Computed values

## SrY2F8 in No. 12
r²SCAN results
mean electron mass: 1.01 electron masses

## CoPdNi3 in No. 160
MACE-MPA-0 (machine-learned potential) results
energy of formation: 0.06 eV per atom

## Na2TaBiO6 in R3, Ge substituting for Bi, 1 in 4
r2SCAN+rVV10 results
theoretical widest gap near the Fermi level: 1.380 eV
theoretical gap between filled and empty levels: 0.000 eV

## VMo4Si3, slab model of the (101) surface, about 11 Å thick (on the ordered crystal's own axes), with Nb for the outermost Mo
GGA-PBEsol results
work function: 4.08 eV

## Pd8In in No. 139
HISS results
density of states within about 0.4 eV of the Fermi level: 0.660 states/eV per atom

## HfMn4In in F-43m, neutral In vacancy, 24-atom cell
HSE results
remark: doubtful
net spin moment of the cell: 53.23 μB

## Pb4SnS3Se2 in No. 44
r²SCAN results
lattice constant a: 4.254 Å
lattice constant b: 6.042 Å
lattice constant c: 21.32 Å

## TiTa2VSi8 in No. 5
r²SCAN results
lattice constant a: 3.503 Å
lattice constant b: 13.69 Å
lattice constant c: 7.105 Å

## Ba2AuCu in No. 38
r²SCAN results
density of states within about 0.2 eV of the Fermi level: 0.718 states/eV per atom
mean Fermi velocity: 4.315 10⁵ m/s

## Ca3Pt2In3 in No. 189, (10-10) face, 6.4 Å film
GGA-PBEsol results
remark: doubtful
density of states within about 0.2 eV of the Fermi level: 0.774 states/eV per atom

## Ta4ZnGaC2 in No. 187, Ge at the Ga position, 1 in 4
PET-OMAD-S (machine-learned potential) results
substitution energy: 0.08 eV

## kappa-Co3AlC in Pm-3m, Si substituting for Al, 12.5% Si
SOGGA results
density of states within about 0.4 eV of the Fermi level: 0.726 states/eV per atom

## pyrochlore lutetium dititanate
revTPSS results
energy of formation: -3.33 eV per atom

## Pt2Si3 in No. 194, Ti at the Si position (4-fold site), 1 in 18
r²SCAN results
lattice constant a: 3.928 Å
lattice constant c: 12.01 Å
mean distance from the doped site to its 4 nearest neighbours: 2.502 Å
change in volume per atom: 0.857 %

## FeCo2PtNi4 in No. 47, Zn at the Fe position, 1 in 4
GGA-PBEsol results
lattice constant a: 3.543 Å
lattice constant b: 3.593 Å
lattice constant c: 7.035 Å
mean distance from the doped site to its 12 nearest neighbours: 2.504 Å
change in volume per atom: 0.240 %

## Ag2TeI4 in I4/m
GGA-PBEsol results
elastic constant C13: 7.08 GPa
elastic constant C33: 25.56 GPa
elastic constant C44: 6.21 GPa
Poisson's ratio (Hill average): 0.242
longitudinal speed of sound in a polycrystal: 1.903 km/s
transverse speed of sound in a polycrystal: 1.110 km/s

## As2Sb2Te2Se in No. 11
PET-MAD-S 1.6 (machine-learned potential) results
remark: doubtful: it includes the strain energy of another functional's geometry
energy of formation: -0.02 eV per atom

## La4CoTe2 in No. 139, (100) face, 12.1 Å film
r2SCAN+rVV10 results
remark: doubtful: it includes the strain energy of another functional's geometry
surface energy: 0.74 J/m²

## Ta4WC5, slab model of the (100) surface, about 14 Å thick ({211} on the underlying cubic axes), with V for the outermost Ta
GGA-PBEsol results
work function: 4.45 eV

## TiCu3S4 in P-43m, neutral H interstitial, 32-atom cell, from the pure elements
HSE results
remark: doubtful: it includes the strain energy of another functional's geometry
defect formation energy: -0.40 eV

## Cs5CuSb2 in R-3m
r2SCAN+rVV10 results
hole mass (harmonic mean over directions): 0.887 m_e

## YCuAl2 in No. 12, La at the Y position (20-fold site), 1 in 9
GGA-PBEsol results
substitution energy: -0.03 eV

## Mn3NiSe6 in No. 148
PBEsol+DMFT results
theoretical band gap: 0.00 eV

## Ta2NbRu in No. 225, (110) face, 11.3 Å film
HSE results
density of states within about 0.2 eV of the Fermi level: 0.621 states/eV per atom